First-principles data

BaLiP (space group P-62m) by HSE06 => calculated largest energy gap near the Fermi level 1.393 eV, calculated E_LUMO − E_HOMO 1.393 eV
1T-TiSe2 (space group P-3m1), sheet, 2 layers by optB88-vdW => density of states within about 0.2 eV of the Fermi energy 0.258 states/eV per atom
ordered Hg0.125Zn0.875Se (space group Pm) by Stillinger-Weber (force field) => volume per atom 23.4 Å³ per atom
Cu3Al (space group Pmmn), (100) surface, 4.2 Å film by LDA (remark: doubtful: it includes the strain energy of another functional's geometry) => E_surf 1.71 J m⁻²
fcc Ni, (001) face, 3.5 Å film by PBE => avg. NN distance rNN 2.401 Å, extent of the slab's atomic coordinates along the surface normal 1.634 Å, minimum distance between any two atoms 2.401 Å
TiSiC2 (space group P3m1), (11-20) face, 9.7 Å film by HSEsol => calculated direct band gap 1.746 eV
LiMgP (space group P-62m), (10-10) face, 11.3 Å film by HSE06@PBE => calculated direct band gap 1.530 eV
Ta2ZnS4 (space group P-3m1), sheet, 2 layers by PBE+D3(BJ) => vacuum work function 5.28 eV
D023 Al3Zr, (100) face, 8.0 Å film by PBE => density of states within about 0.2 eV of the Fermi energy 0.514 states/eV per atom
Sb4S3Te3 (space group C2/m), (010) surface, 4.1 Å film by LDA => avg. NN distance rNN 2.541 Å, extent of the slab's atomic coordinates along the surface normal 2.805 Å, minimum distance between any two atoms 2.416 Å
InCd (space group P4/nmm), (110) face, 6.7 Å film by PW91 => E_surf 0.47 J m⁻²
ZrTiSn2S8 (space group P2) by MACE-MPA-0+D3(BJ) (machine-learned potential) => E_form -0.98 eV atom⁻¹
Hf2Cu2RbCsN4 (space group I-42m) by PBE+U => average electron effective mass 0.33 m_e
SnGeSeTe (space group R3m), neutral Ge vacancy, 28-atom cell by r2SCAN => average nearest-neighbor outward relaxation at the defect site 0.059 Å, greatest distance moved by any host atom 0.126 Å
monoclinic Ga2O3, (001) face, 11.4 Å film by HSE06@PBE => E_vac − E_CBM 5.56 eV; vs measured: Ga2O3 (C2/m): electron affinity = 4 eV (approximate)
MoHfN2 (space group P-6m2), Vac_N× center, 36-atom cell, from the pure elements by PBEsol (remark: doubtful: it includes the strain energy of another functional's geometry) => formation enthalpy 1.27 eV